DFT results

La2Au4Ga3Sn [P-4m2] by DFT (r2SCAN) => interband ε_2 at 0.5 eV 51, interband ε_2 at 0.75 eV 30, interband ε_2 at 1 eV 23, interband ε_2 at 1.25 eV 20, interband ε_2 at 1.5 eV 19, interband ε_2 at 2 eV 17
triclinic Sn2AuAg2 [P-1, #2] by DFT (r2SCAN) => interband ε_2 at 0.5 eV 52, interband ε_2 at 0.75 eV 55, interband ε_2 at 1 eV 53, interband ε_2 at 1.25 eV 32, interband ε_2 at 1.5 eV 26, interband ε_2 at 2 eV 17
hexagonal Sn3NiZr5 [P63/mcm, #193] by DFT (r2SCAN) => interband ε_2 at 3 eV 14, interband ε_2 at 5 eV 11
orthorhombic Nb5Sc [Cmmm, #65] by DFT (r2SCAN) => interband ε_2 at 0.5 eV 146, interband ε_2 at 0.75 eV 67, interband ε_2 at 1 eV 45, interband ε_2 at 1.25 eV 34, interband ε_2 at 1.5 eV 26, interband ε_2 at 2 eV 16
LaMnNiC2 [I-4m2] by DFT (r2SCAN) => interband ε_2 at 3 eV 8.0, interband ε_2 at 5 eV 8.9
orthorhombic In2Pt3As [Cmcm, #63] by DFT (r2SCAN) => interband ε_2 at 0.5 eV 103, interband ε_2 at 0.75 eV 51, interband ε_2 at 1 eV 29, interband ε_2 at 1.25 eV 30, interband ε_2 at 1.5 eV 19, interband ε_2 at 2 eV 13
Mg2Pd9As [P4/mmm] by DFT (r2SCAN) => interband ε_2 at 3 eV 12, interband ε_2 at 5 eV 5.5
Pt6AgSb [Fm-3m] by DFT (r2SCAN) => interband ε_2 at 0.5 eV 48, interband ε_2 at 0.75 eV 55, interband ε_2 at 1 eV 53, interband ε_2 at 1.25 eV 41, interband ε_2 at 1.5 eV 37, interband ε_2 at 2 eV 25
monoclinic InZn3Ca2 [Cm, #8] by DFT (r2SCAN) => interband ε_2 at 3 eV 7.7, interband ε_2 at 5 eV 4.7
tetragonal ZnMg3La4 [P4/mmm, #123] by DFT (r2SCAN) => interband ε_2 at 0.5 eV 51, interband ε_2 at 0.75 eV 32, interband ε_2 at 1 eV 34, interband ε_2 at 1.25 eV 35, interband ε_2 at 1.5 eV 27, interband ε_2 at 2 eV 19
trigonal In2Zn2YLa [P-3m1, #164] by DFT (r2SCAN) => interband ε_2 at 3 eV 14, interband ε_2 at 5 eV 9.8
monoclinic AlPt2Pd8 [C2/m, #12] by DFT (r2SCAN) => interband ε_2 at 0.5 eV 151, interband ε_2 at 0.75 eV 85, interband ε_2 at 1 eV 55, interband ε_2 at 1.25 eV 41, interband ε_2 at 1.5 eV 30, interband ε_2 at 2 eV 19